Simulation summary

thermal ALD of Mo on Mo(110) from MoH2Cp2, then O2, then CH3OH, doses: 10 Pa for 2 s then 100 Pa for 10 s then 100 Pa for 10 s, with 5 s purges / a mean-field microkinetic model on RPBE//rev-vdW-DF2 (worse than guessing on published processes) (remark: this model missed its lab check; the model has no sink for the precursor's carbon, so any that stays limits growth; no sign that the precursor is stable; saturation is unsure, as dense layers rebuild the surface) / T_max of the ALD window (temperature scan from 50 to 400 °C): 400 °C
pyridine adsorbed on hydroxylated bixbyite In2O3(111), with 3.4 bridging OH per nm², not dissociated, surface concentration 0.56E14 cm-2 / rev-vdW-DF2//r2SCAN+rVV10 (remark: not checked against measurements) / ΔE_ads (negative means binding): -0.93 eV
AlN(0001) with θ(NH2) = 0.75 and θ(NH3) = 0.25 per top-layer Al atom, tris(acetylacetonato)ruthenium adsorbed, 1.00 nm² slab cell, gas phase at 10 Pa / transition-state theory on r2SCAN+rVV10 (remark: not checked against measurements; crowded by its periodic images; the polar slab has an unscreened field) / log10(equilibrium coverage) of the molecularly adsorbed species at 250 °C, as a fraction of sites and with reactions neglected: -8.8
Ruddlesden-Popper Sr2TiO4 with 2 Pb for Sr in 4 formula units, lowest arrangement found, stress-free, space group P-1, the ideal Ruddlesden-Popper cell's axes a ≤ b / PBEsol on r2SCAN+rVV10 geometries (remark: this method missed its lab check) / ε∞ along a: 5.90 / relative permittivity at optical frequencies for E ∥ b: 5.76 / clamped-ion dielectric constant in the c direction: 5.36
amorphous Si3N4 with 4.3×10¹⁴ cm⁻² NH2 and 4.3×10¹⁴ cm⁻² NH, H2 adsorbed on a full inhibitor layer of acetylacetone (enol) (bound by Hacac + NH2* → C5H7O2* + NH3; 3.4 per nm²), 1.16 nm² surface unit cell / HSE06-D3(BJ)//r2SCAN+rVV10 (remark: r2SCAN+rVV10 missed its lab check on layers' densities and losses; one patch of a glass that a learned potential made; the slab has a lower form) / adsorption energy for molecular (undissociated) adsorption, negative if favourable: -0.09 eV
(100)-oriented Si slab with a 2×1 reconstruction and every dimer atom singly terminated by H, recoil ejection of SiH from the surface, kick 25° from the outward normal at a random open azimuth to the group SiH as a whole, which has 3 Si-Si bonds to the surface and whose Si lies 1.39 Å below the highest atom, 1.18 nm² cell at 0 K / DFT (r2SCAN) (remark: on a coarse k-mesh that may miss the band edges) / calculated electronic band gap of the surface slab before the recoil impulse: 1.72 eV
Mo⁺ + O2CH + 2e⁻ product channel in the electron ionization of gas-phase Mo(O2CH) / B2GP-PLYP-D3(BJ)//ωB97X-D3(BJ) (remark: not checked against measurements) / minimum energy thermochemically required for the reaction at 0 K: 10.90 eV
decomposition of adsorbed CCHCCHCO to adsorbed CHCCHC and adsorbed CO on the Co(0001) surface / harmonic transition-state theory on r2SCAN+rVV10//rev-vdW-DF2 (remark: the same calculation in rev-vdW-DF2 missed its lab check on barriers; its magnetic state may differ from rev-vdW-DF2's) / log10 of the forward rate coefficient in s⁻¹ at 200 °C: 6.6 / log10 of the forward rate coefficient in s⁻¹ at 300 °C: 7.9 / log10 of the forward rate coefficient in s⁻¹ at 400 °C: 8.7
wurtzite GaN with Zn on 8.33% of the cation sites and Ti on 8.33% of the cation sites, (0001) film at -2% biaxial strain, one quasi-random Ga40Zn4Ti4N48 cell / r2SCAN+rVV10 (remark: not checked against measurements) / longitudinal acoustic velocity along c (open circuit): 8.15 km s⁻¹
the aqueous cleavage of the Ge-Si bond of GeH-Si at a corner of a ten-atom cage cut from silicon and capped with H, as on a (111) face, with Si elsewhere (a cluster model of SiGe) by OH⁻, 3 further explicit waters, etchant at 1 mol/L, direct path with no adduct / LC-ωPBE-D3(BJ)/SMD//B3LYP-D4 (remark: this method missed its lab check) / complexation free energy at 25 °C (reactant complex minus separated reactants): 30.1 kJ/mol / G_rel of the intermediate after bond scission and attachment of a new group to the center (25 °C, reference: separated reactants): 131.4 kJ/mol / Gibbs free energy change from the isolated reactants to the second transition state (hydrogen transfer) at 25 °C: 144.4 kJ/mol / Gibbs free energy of the product complex relative to the separated reactants at 25 °C: 56.0 kJ/mol
gaseous WSF⁺, triplet, cation of: fluorosulfidotungsten / ωB97X-D3(BJ) / R_W–S: 2.043 angstrom / R_W–F: 1.813 angstrom / angle subtended at W by F and S: 111 deg
clean α-Al2O3(0001), surface Al atom (bonded to 3 O; level with the surface's top heavy atom; one of 7 alike) / HSE06 ΔSCF on r2SCAN+rVV10 geometries (remark: its calibration, in a metal, may not carry over) / EB(Al 2p3/2) (E_vac = 0, calibrated to one experimental line): 79.00 eV
gas-phase dissociative ionization e⁻ + ScCl3(SMe2) → ScCl3⁺ + Me2S + 2 e⁻ / r2SCAN-D4//ωB97X-D3(BJ) (remark: not checked against measurements) / minimum energy thermochemically required for the reaction at 0 K: 12.01 eV
*WF2 → *WF + *F over W(110) / rev-vdW-DF2 (remark: this method puts whole depositions too far uphill) / reaction energy for separately adsorbed reactants and products: 0.23 eV
near-surface C diffusion into the Si-terminated NbSi2(10-12) slab, 1.0 carbon atoms nm⁻², surface to subsurface (depth ≤ 2.15 Å), most stable site in each region / rev-vdW-DF2 + harmonic transition-state theory (remark: not checked against measurements) / base-10 logarithm of the rate constant in s⁻¹ at 200 °C: 0.1 / base-10 logarithm of the rate constant in s⁻¹ at 300 °C: 2.3 / base-10 logarithm of the rate constant in s⁻¹ at 400 °C: 3.9
short-circuited MIM structure (insulator: wurtzite GaN(0001), electrodes: NiAl(110)), 8 cation planes thick, CsCl-type NiAl strained to fit the film, abrupt single-domain model, at the interface that the polarization points away from / r2SCAN+rVV10 (remark: not checked against measurements) / area-normalised count of contacts from film gallium to electrode nickel: 6.8 per nm² / d_min(Ga_film–Ni_electrode): 2.80 angstrom / average Ga(film)–Ni(electrode) bond length: 2.84 angstrom / area-normalised count of contacts from film gallium to electrode aluminum: 4.6 per nm² / d_min(Ga_film–Al_electrode): 2.90 angstrom / average Ga(film)–Al(electrode) bond length: 2.91 angstrom
amorphous indium gallium zinc oxide with an atomic ratio of In:Ga:Zn = 1:3:2, O atom (neighbours Ga at 1.86 Å (which has 4 O), Ga at 1.88 Å (4 O), Zn at 1.95 Å (4 O); 2.41 Å from the defect) at an O vacancy holding one H (charge +1; as H on metal; the missing O was bonded to 2 In, 1 Ga and 1 Zn; nearest metals In at 2.1 Å, In at 2.2 Å, Ga at 2.2 Å, Zn at 2.6 Å and Zn at 3.6 Å) / HSE06 on r2SCAN geometries (remark: such values missed their lab check; a learned potential made the glass) / ¹⁷O C_Q: 5.69 MHz / asymmetry parameter of the nuclear quadrupole interaction: 0.28
HfZrO4 (Cmmm), Y on Hf's site, in the growth that favours it most, with chemical potentials relative to the elements of -8.3 eV for Y and -9.21 eV for Hf / r2SCAN with HSE06 band edges + a polaron self-interaction correction (remark: the host itself is unstable; the chemical potentials are unsure; not checked against measurements) / energy of formation for net charge 0 with the electron chemical potential at the VBM: 2.01 eV
gaseous Mo(C2H4), name: (ethylene)molybdenum / ωB97M-V//ωB97X-D3(BJ) / change in cation energy upon geometry optimization from the neutral structure: -0.58 eV
clean anatase-TiO2(101) slab, F atom (in F5Mo; bonded to Mo; F-Mo 1.81 Å; one of 2 alike) of reacted MoF6 (split into F5Mo (on O and Ti) and F (on Ti)), surface coverage 0.86 nm⁻² / PBEsol ΔSCF on r2SCAN+rVV10 geometries (remark: not checked against measurements; other products may be lower; less sure, as electrons probably drifted into a level that the hole pulls down) / F 1s core-level shift (CLS) from the line of F bound to Mo in gas-phase MoF6: -1.93 eV
transition state of the gas-phase oxidative addition Pt(acac)2 + SiH4 → PtH(SiH3)(acac)2, singlet path; acac: acetylacetonate / ωB97X-D3(BJ) / r_Si–H (breaking bond): 1.55 angstrom / breaking-bond Si-H MBO: 0.77 / r(Pt–Si) for the bond being formed: 2.63 angstrom / MBO(Pt···Si) for the bond being formed: 0.37 / r(Pt–H) for the bond being formed: 1.90 angstrom / MBO(Pt···H) for the bond being formed: 0.21
aminated monoclinic HfO2(001) (bridging NH2: 3.8 nm⁻², bridging OH: 3.8 nm⁻²), N atom (bonded to 2 H and C, and to Hf of the surface; donating an H bond to O) of intact adsorbed aniline, surface coverage 0.95 nm⁻² / HSE06 ΔSCF on r2SCAN+rVV10 geometries (remark: not checked against measurements; the surface is metastable, as it has a lower form) / N 1s core-level shift with respect to N bound to 2 H and C in gaseous aniline: -0.79 eV
hcp Ru(0001) / P63/mmc Al3Ir(11-20) junction, lower crystal first, 17:2 ratio of surface cells, max. strain 2.5%, 9° between close-packed directions of adjacent crystals / DFT (PBEsol) (remark: the same calculation in r2SCAN missed its lab check; an idealized interface) / W_adh, Al3Ir on Ru: 4.29 J m-2
CHC* on Al-terminated RuAl(100) / r2SCAN+rVV10//rev-vdW-DF2 (remark: the same calculation in rev-vdW-DF2 missed its lab check) / formation energy relative to CH4(g) and H2(g): 3.90 eV